Crystal  Symmetry  Theory  Remark  Mixing energy relative to SrTiO3 and SrRuO3 in the Pm-3m structure [meV per atom]
cubic RuTiSr2O6  Fm-3m, #225  HSE06  doubtful: the cell and its end members may not have kept one structure  -12.74